First-principles data

Crystal  Case  Functional  Remark  Result
bare monoclinic HfO2(001)  F atom (bonded to N, and to Hf of the surface) of intact adsorbed NF3, coverage 0.95 per nm²  r2SCAN ΔSCF on r2SCAN+rVV10 geometries  not checked against measurements; the surface is metastable, as it has a lower form; at best metastable, as a reacted form is lower; less sure, as electrons probably drifted into a level that the hole pulls down  core-level F 1s binding-energy shift (relative to F bonded to N in gaseous NF3) -1.78 eV; final-state (screening) part of the F 1s shift (relative to F bonded to N in gaseous NF3) -2.64 eV
Si0.5Ge0.5(100)-(2×1), with one H on each dimer atom  F atom (in C4F6; bonded to C; F-C 1.37 Å; one of 3 alike) of reacted hexafluorobutadiene (inserted into a surface Ge-Si bond), coverage 0.82 per nm²  HSE06 ΔSCF on r2SCAN+rVV10 geometries  not checked against measurements; one random arrangement of the alloy; other products may be lower  core-level F 1s binding-energy shift (relative to F bonded to C in gaseous C4F6, F-C 1.31 Å) -3.50 eV
bare Ge(100), with buckled dimers (p(2×2))  F atom (bonded to Ge of the surface; F-surface Ge 1.77 Å) of reacted SF4 (split into F2S (on Ge) and 2 × F (on Ge)), coverage 0.78 per nm²  PBEsol ΔSCF on r2SCAN+rVV10 geometries  not checked against measurements; other products may be lower  core-level F 1s binding-energy shift (relative to F bonded to S in gaseous SF4, a mean over 4 such atoms) -5.38 eV
bare (101) surface of anatase TiO₂  F atom (bonded to Ti of the surface) of reacted ClF3 (split into ClF2 (on O) and F (on Ti)), adsorbate coverage of 0.86 per nm²  PBEsol ΔSCF on r2SCAN+rVV10 geometries  not checked against measurements; other products may be lower  core-level F 1s binding-energy shift (relative to F bonded to Cl in gaseous ClF3, a mean over 3 such atoms) -3.78 eV
rutile SnO₂(110) hydroxylated to 4.7 terminal OH and 4.7 bridging OH per nm²  F atom (in F5W; bonded to W; accepting an H bond from O; one of 4 alike) of the adsorbed product of the step O-H* + WF6 → O-WF5* + HF, adsorbate coverage of 0.78 per nm²  HSE06 ΔSCF on r2SCAN+rVV10 geometries  not checked against measurements; the product may have lower forms  core-level F 1s binding-energy shift (relative to F bonded to W in gaseous WF6) -2.40 eV
bare Ta(110) slab  F atom (bonded to 3 Ta of the surface; one of 2 alike) of reacted WF6 (split into F4W (on Ta) and 2 × F (on Ta)), adsorbate coverage of 0.81 per nm²  PBEsol ΔSCF on r2SCAN+rVV10 geometries  not checked against measurements; other products may be lower  core-level F 1s binding-energy shift (relative to F bonded to W in gaseous WF6, after adding the adsorbate-free surface's work function) -2.98 eV
bare Pt(111) slab  F atom (in FN; bonded to N) of reacted NF3 (split into FN (on Pt) and 2 × F (on Pt)), adsorbate coverage of 0.94 per nm²  RPBE ΔSCF on r2SCAN+rVV10 geometries  not checked against measurements; other products may be lower  core-level F 1s binding-energy shift (relative to F bonded to N in gaseous NF3, after adding the adsorbate-free surface's work function) -4.20 eV
hydroxylated wurtzite ZnO(101̄0) slab with surface densities of 3.0 terminal OH, 3.0 bridging OH and 3.0 H₂O per nm²  F atom (in C5HF6O2; bonded to C; one of 6 alike) of reacted hexafluoroacetylacetone (enol) (split into C5HF6O2 (on Zn) and H (on O)), adsorbate coverage of 0.75 per nm²  HSE06 ΔSCF on r2SCAN+rVV10 geometries  not checked against measurements; other products may be lower  core-level F 1s binding-energy shift (relative to F bonded to C in gaseous Hhfac, a mean over 6 such atoms) -1.29 eV
bare β-Si₃N₄ (0001) surface  F atom (bonded to C; F-C 1.33 Å; one of 6 alike) of intact adsorbed octafluorocyclobutane, adsorbate coverage of 0.67 per nm²  PBEsol ΔSCF on r2SCAN+rVV10 geometries  not checked against measurements; the surface is metastable, as it has a lower form; at best metastable, as a reacted form is lower; less sure, as electrons probably drifted into a level that the hole pulls down  core-level F 1s binding-energy shift (relative to F bonded to C in gaseous C4F8) -0.16 eV